Computed values

Q: What does harmonic transition-state theory on rev-vdW-DF2 give for the reaction Al(EtCp)(CH3)* → Al(CH3)* + (EtCp)* on Al-terminated Ni2Al3(10-11) (remark: this method missed its lab check on barriers; an adsorbate's ring lies on the surface, and has nearly left its metal)?
A: The log10 of the forward rate constant in s⁻¹ at 200 °C is 11.4, the log10 of the forward rate constant in s⁻¹ at 300 °C is 11.6 and the log10 of the forward rate constant in s⁻¹ at 400 °C is 11.8.

Task: estimate the harmonic transition-state theory on rev-vdW-DF2 result for NH₃* + O* → NH₂* + OH* on Ir(111) (9.7 O/nm² precoverage) (periodic surface cell of 1.03 square nanometres) (remark: this method missed its lab check on clean surfaces' barriers; the layer rearranges into a higher form than its reference, and a lower one may exist; the search may have missed a lower arrangement of the layer).
Answer: log10 of the forward reaction rate per site in s⁻¹ at unit coverages and 200 °C 7.1, log10 of the forward reaction rate per site in s⁻¹ at unit coverages and 300 °C 8.2, log10 of the forward reaction rate per site in s⁻¹ at unit coverages and 400 °C 8.9 and log10 of the reverse rate constant in s⁻¹ at 300 °C, per site at unit coverages 12.8

Q: What does harmonic transition-state theory on RPBE//rev-vdW-DF2 give for the splitting of surface-bound HI into hydrogen and iodine adatoms on the (110) face of molybdenum precovered with 8.9 chlorine atoms per square nanometer (periodic surface cell of 1.12 square nanometres) (remark: the layer rearranges into a higher form than its reference, and a lower one may exist; the barrier may be too low, as DFT didn't follow the whole path; the reactant is unbound in this method, so this means little)?
A: The log10 of the forward rate constant in s⁻¹ at 200 °C is 1.6, the log10 of the forward rate constant in s⁻¹ at 300 °C is 3.4 and the log10 of the forward rate constant in s⁻¹ at 400 °C is 4.6.

Q: What does harmonic transition-state theory on optB88-vdW//rev-vdW-DF2 give for the reaction TiCp2* → Ti(Cp)* + (Cp)* on Si/Ti-terminated Ti5Si3(0001) (remark: the same calculation in rev-vdW-DF2 missed its lab check on barriers; the program warned about an electronic state)?
A: The log10 of the forward rate constant in s⁻¹ at 200 °C is 5.4, the log10 of the forward rate constant in s⁻¹ at 300 °C is 6.8, the log10 of the forward rate constant in s⁻¹ at 400 °C is 7.8 and the log10 of the reverse rate constant in s⁻¹ at 300 °C, per site at unit coverages is 5.3.

Task: estimate the harmonic transition-state theory on r2SCAN+rVV10//rev-vdW-DF2 result for the reaction CCCHCO* → CHCC* + CO* on Rh(100) (remark: the same calculation in rev-vdW-DF2 missed its lab check on barriers).
Answer: log10 of the forward rate constant in s⁻¹ at 200 °C 8.0, log10 of the forward rate constant in s⁻¹ at 300 °C 8.9, log10 of the forward rate constant in s⁻¹ at 400 °C 9.5 and log10 of the reverse rate constant in s⁻¹ at 300 °C, per site at unit coverages 3.6

Task: estimate the harmonic transition-state theory on optB88-vdW//rev-vdW-DF2 result for the dissociation of adsorbed Ta(CO)₃ to adsorbed Ta(CO)₂ and CO on N-terminated ε-TaN(101̄1) (remark: the same calculation in rev-vdW-DF2 missed its lab check on barriers).
Answer: log10 of the forward rate constant in s⁻¹ at 200 °C 8.7, log10 of the forward rate constant in s⁻¹ at 300 °C 9.3, log10 of the forward rate constant in s⁻¹ at 400 °C 9.7 and log10 of the reverse rate constant in s⁻¹ at 300 °C, per site at unit coverages 10.0

Task: estimate the harmonic transition-state theory on optB88-vdW//rev-vdW-DF2 result for the reaction MoF6* → MoF5* + F* on Si-terminated tetragonal MoSi2(112) precovered with 6.5 Cl per nm² (1.24 nm² cell) (remark: the same calculation in rev-vdW-DF2 missed its lab check on clean surfaces' barriers; the surface itself rearranges; the layer rearranges into a higher form than its reference, and a lower one may exist; may include a further rebuilding of the surface; may be too fast, as any rise to the separated fragments isn't counted).
Answer: log10 of the forward rate constant in s⁻¹ at 200 °C 10.1, log10 of the forward rate constant in s⁻¹ at 300 °C 10.5 and log10 of the forward rate constant in s⁻¹ at 400 °C 10.7

Q: What does harmonic transition-state theory on r2SCAN+rVV10//rev-vdW-DF2 give for the reaction Al(N(CH3)2)* → Al* + N(CH3)2* on Al/Ru-terminated RuAl(110) (remark: the same calculation in rev-vdW-DF2 missed its lab check on barriers; the slab's lower magnetic state isn't used)?
A: The log10 of the forward rate constant in s⁻¹ at 200 °C is 2.7, the log10 of the forward rate constant in s⁻¹ at 300 °C is 4.2, the log10 of the forward rate constant in s⁻¹ at 400 °C is 5.2 and the log10 of the reverse rate constant in s⁻¹ at 300 °C, per site at unit coverages is 8.9.

Task: estimate the harmonic transition-state theory on RPBE//rev-vdW-DF2 result for the reaction Ru(cymene)(chd)* → Ru(cyclo[C(CH(CH3)2)CHCHC(CH2)CHCH])(chd)* + H* on Ru(0001) precovered with 5.0 O per nm² (1.59 nm² cell, chd: 1,3-cyclohexadiene, cymene: p-cymene) (remark: may be too fast, as any rise to the separated fragments isn't counted; the reactant is unbound in this method, so this means little).
Answer: log10 of the forward rate constant in s⁻¹ at 200 °C -0.1, log10 of the forward rate constant in s⁻¹ at 300 °C 2.1 and log10 of the forward rate constant in s⁻¹ at 400 °C 3.7

Q: What does harmonic transition-state theory on optB88-vdW//rev-vdW-DF2 give for the reaction Al(CH3CH(CH2)CH3)I* → Al(CH3CH(CH2)CH3)* + I* on Al/Cu-terminated θ-CuAl2(101) (remark: the same calculation in rev-vdW-DF2 missed its lab check on barriers)?
A: The log10 of the forward rate constant in s⁻¹ at 200 °C is 9.1, the log10 of the forward rate constant in s⁻¹ at 300 °C is 9.7, the log10 of the forward rate constant in s⁻¹ at 400 °C is 10.1 and the log10 of the reverse rate constant in s⁻¹ at 300 °C, per site at unit coverages is 9.8.

Q: What does harmonic transition-state theory on RPBE//rev-vdW-DF2 give for SiFI₂* → SiFI* + I* on the Si/Ti-terminated C54-TiSi₂(131) surface (lattice parameters a < b < c)?
A: The log10 of the forward rate constant in s⁻¹ at 200 °C is 11.9, the log10 of the forward rate constant in s⁻¹ at 300 °C is 12.0, the log10 of the forward rate constant in s⁻¹ at 400 °C is 12.1 and the log10 of the reverse rate constant in s⁻¹ at 300 °C, per site at unit coverages is 5.6.

Q: What does harmonic transition-state theory on RPBE//rev-vdW-DF2 give for CH₃CH(CH₃)NH(ads) → CH₃CH(CH₃)N(ads) + H(ads) on NiSi(010) (Ni/Si termination, b < a < c)?
A: The log10 of the forward rate constant in s⁻¹ at 200 °C is 3.3, the log10 of the forward rate constant in s⁻¹ at 300 °C is 5.1, the log10 of the forward rate constant in s⁻¹ at 400 °C is 6.3 and the log10 of the reverse rate constant in s⁻¹ at 300 °C, per site at unit coverages is 2.8.